Simulation summary

Formula & Space group & System & Method & Remark & Smallest-magnitude principal value of the ¹⁷⁷Hf hyperfine tensor [MHz] & ¹⁷⁷Hf A-tensor eigenvalue of intermediate magnitude [MHz] & Principal component of A(¹⁷⁷Hf) with the largest absolute value [MHz] \\
\hline
monoclinic HfO2 & P21/c & Ba on Hf's site next to a vacancy of O, charge -3, spin 1/2, on the O site with 3 Hf at a mean 2.08 Å, about C1 symmetry, nucleus: Hf with 6 O at 2.15 to 2.41 Å, with the most spin & DFT-HSE06 & hardly checked against measurements for such a metal; the orbital term is left out, and may be large; the isotropic part lacks core polarization & 118 & 140 & 153 \\